First-principles data

I3PZn3 [Pm, No. 6]
functional: r²SCAN+rVV10
hole mass (along b): 0.66 m_e
hole mass (along c): 1.1 m_e
hole mass (along a): 1.9 m_e

BiNiO3 [P-1, No. 2]
functional: r²SCAN+U
hole mass (at 24° from [10−1]): 3.0 m_e
hole mass (at 14° from [101]): 3.5 m_e
hole mass (at 15° from the normal to the ac plane): 3.9 m_e

NRa [C2/m, No. 12]
functional: r²SCAN+rVV10
hole mass (along b): 2.7 m_e
hole mass (at 5° from the normal to the bc plane): 3.6 m_e
hole mass (at 5° from c): 8.8 m_e

CsRbSiSe2S [C2/m]
functional: r²SCAN+rVV10
hole mass (along b): 3.0 m_e
hole mass (normal to the bc plane): 3.4 m_e
hole mass (along c): 5.1 m_e

AgAlTeS [I212121]
functional: r²SCAN+rVV10
hole mass (along a): 0.45 m_e
hole mass (along c): 0.48 m_e
hole mass (along b): 2.0 m_e

LiPbS3Y [C2/m, No. 12]
functional: r²SCAN
hole mass (along b): 0.23 m_e
hole mass (at 25° from c): 0.51 m_e
hole mass (at 11° from [101]): 0.95 m_e

C3H6Cl4N3O2P3 [Cmc2_1, No. 36]
functional: r²SCAN+rVV10
hole mass (along c): 6.2 m_e
hole mass (along b): 7.5 m_e

Ag3Br5 [P-1]
functional: r²SCAN+rVV10
hole mass (at 17° from [11−1]): 0.64 m_e
hole mass (at 14° from b): 2.2 m_e
hole mass (at 26° from a): 3.0 m_e

BiTaF8 [P21/m]
functional: r²SCAN+rVV10
hole mass (along b): 4.2 m_e
hole mass (along [101]): 5.3 m_e

CoF6LiMg [P4_2nm, No. 102]
functional: r²SCAN+U
hole mass (along c): 16 m_e

C6H4BrNO2 [P2_1/c, No. 14]
functional: r²SCAN+rVV10
hole mass (along a): 1.8 m_e
hole mass (along b): 3.1 m_e
hole mass (normal to the ab plane): 12 m_e

AlK3P4Sr3 [P6_3mc, No. 186]
functional: r²SCAN+rVV10
hole mass (in the ab plane): 3.2 m_e
hole mass (along c): 0.39 m_e

Au2Ba5O8 [I4/mmm, No. 139]
functional: r²SCAN
hole mass (in the ab plane): 2.4 m_e
hole mass (along c): 1.6 m_e

ordered Ba0.5Sr2.5As2 [C2/m, No. 12]
functional: r²SCAN+rVV10
hole mass (along c): 0.16 m_e
hole mass (along b): 0.82 m_e

AgCsF6Ir [C2, No. 5]
functional: r²SCAN
hole mass (at 2° from a): 11 m_e

Rb3S3Sc [C2/m, No. 12]
functional: r²SCAN+rVV10
hole mass (normal to the bc plane): 7.8 m_e
hole mass (along b): 9.6 m_e
hole mass (along c): 25 m_e

O3V2 [P-1, No. 2]
functional: r²SCAN+U
hole mass (at 16° from [01−1]): 3.2 m_e
hole mass (at 5° from [1−1−1]): 4.1 m_e
hole mass (at 27° from the normal to the bc plane): 6.0 m_e

W2TeSe3 [P3m1]
functional: r²SCAN+rVV10
hole mass (in the ab plane): 0.84 m_e
hole mass (along c): 2.3 m_e

H4KLiZn [P6_3, No. 173]
functional: r²SCAN
hole mass (in the ab plane): 3.9 m_e
hole mass (along c): 1.5 m_e

Ba4InReO8 [Cmmm]
functional: r²SCAN
hole mass (along b): 7.5 m_e
hole mass (along a): 12 m_e
hole mass (along c): 12 m_e

AlCrMnO4 spinel [Imma, No. 74]
functional: r²SCAN+U
hole mass (along a): 0.80 m_e
hole mass (along c): 1.6 m_e
hole mass (along b): 5.6 m_e

Ga3Ir [P4_2/mnm, No. 136]
functional: r²SCAN
hole mass (in the ab plane): 2.3 m_e
hole mass (along c): 0.34 m_e

HgNiPuO6 [C2/c]
functional: r²SCAN+U
hole mass (at 5° from [101]): 3.4 m_e
hole mass (along b): 4.1 m_e
hole mass (at 23° from a): 8.2 m_e

BaS2Se [P-42_1m, No. 113]
functional: r²SCAN+rVV10
hole mass (in the ab plane): 1.5 m_e
hole mass (along c): 1.4 m_e